First-principles data

r²SCAN predicts that PdAl4Ge in I41/amd has a K_0 of 96 GPa.